Computed values

DFT-LDA gives SnSe₃(100) (P2₁/m) (11.1 Å thick film) a calculated minimum vertical band gap of 0.384 eV.
PET-OMat-S (machine-learned potential) gives Mn replacing Cu (MnCu) in Ti₃Ru₂Cu (P4/mmm) (substituted fraction x = 1/4) a ΔE_sub of -0.54 eV.
PBEsol+D3 predicts that a nanosheet of Cu₂Sb₂S₅ (C2/m) (2 monolayers) has an average DOS within approximately ±0.2 eV of the Fermi level of 0.560 states/eV per atom.
r²SCAN predicts that YHf₄Ru₅(110) (P4/mmm) (6.9 Å thick film) has a calculated Eg of 0.00 eV.
EAM (force field) predicts that Ta₂MoFe (Fm3̄m) has a lowest optical phonon frequency at Γ (imaginary shown as negative) of 125.3 cm^-1.
r²SCAN predicts that Y replacing Sc (YSc) (next to 2 Cu and 10 Si) in Sc₂CuSi₃ (Fmmm) (substituted fraction x = 1/12) has a ΔE_sub of -0.30 eV.
HSE gives Ba₂CrO₃F(100) (P4/nmm) (5.9 Å thick film) an E_vac − E_CBM of 1.32 eV.
r²SCAN predicts that Sc4Co3Ge (P4/mmm) has a net magnetization of 0.18 μB per atom.
GGA-PBEsol predicts that Cl substituting for Br (next to 1 Ca and 2 Pb) in a sheet of Ca2PbBr6 (1 in 18) has a valence band maximum below the vacuum level of 7.03 eV.
DFT-LDA gives In2Ga2Te3S3 (Cm) (remark: doubtful: it includes the strain energy of another functional's geometry) an energy relative to the composition-weighted average of InGaS₃ and InGaTe₃ in their Cmc21 forms of 56.72 meV/atom.
HSE gives Mg₃La₃PdIn₂(101̄0) (P6̄2m) (19.8 Å thick film) an E_vac − EF of 2.97 eV.
r²SCAN gives neutral antisite Zn on the Ti sublattice (ZnTi) (11-fold site) in Ti₆ZnTe₂ (P6̄2m) (27-site supercell, all Δμ = 0 relative to the elemental phases) an E_form of 1.38 eV.
HSE predicts that the (110) surface of K2NaIrH6 (Fm-3m) (8.5 Å film) has an E_surf of 0.46 J m⁻².
r²SCAN predicts that CaCo₂Sn₂(100) (I4/mmm) (8.3 Å thick film) has a net magnetization of 0.60 μB per atom.
BEEF-vdW predicts that MgRuNiGa(110) (F4̄3m) (8.4 Å thick film) (remark: doubtful: it includes the strain energy of another functional's geometry) has an E_surf of 1.55 J m⁻².
HSE12s predicts that a neutral H interstitial defect (Hᵢ) in Ca₂Pt₄GaSi₃ (P4̄m2) (cell size N_atoms = 40) has an average DOS within approximately ±0.4 eV of the Fermi level of 0.388 states/eV per atom.
r²SCAN predicts that CaMgS₂O₈ (P3̄m1) has a bulk modulus K of 84 GPa.
DFT-LDA predicts that a sheet of Cu2Te (Cmcm) (2 layers) (remark: doubtful: the k-mesh, or the interpolation on it, may be too coarse) has an average DOS within approximately ±0.2 eV of the Fermi level of 0.591 states/eV per atom.
r²SCAN predicts that Nb₂CSb(112̄0) (R3̄m) (8.2 Å thick film) has an E_vac − EF of 4.06 eV.
r²SCAN gives Ta replacing Sc (TaSc) (site 2 of 2) in MgSc₄In₃ (Pmma) (substituted fraction x = 1/16) a lattice constant a of 10.24 angstrom, a lattice parameter b of 6.456 angstrom, a c of 5.332 angstrom, a mean dopant–neighbour distance over the 12 closest atoms of 3.107 angstrom and a ΔV/V (per-atom volumes) of -1.305 %.
HSE predicts that a neutral B vacancy in Pd6Ag2B (Fm-3m) (36-atom cell) (remark: doubtful) has an average DOS within approximately ±0.4 eV of the Fermi level of 0.386 states/eV per atom.
GAM predicts that a neutral Co-site vacancy (VCo) (next to 12 Co) in TiCo₇ (Fm3̄m) (cell size N_atoms = 32) (remark: doubtful) has an average DOS within approximately ±0.4 eV of the Fermi level of 1.117 states/eV per atom, a spin polarization ratio near the Fermi energy of -78.72 %, a total spin magnetic moment of the cell of 38.79 μ_B and a largest atomic spin magnetic moment of 1.972 μ_B.
PET-OMat-S (machine-learned potential) gives Nb₂NiGe₂ (C2/m) a bulk modulus K of 174 GPa.
MACE-MPA-0 (machine-learned potential) gives In replacing Al (InAl) in HfTi₂Al₄ (I4/mmm) (substituted fraction x = 1/16) a ΔE_sub of 0.64 eV.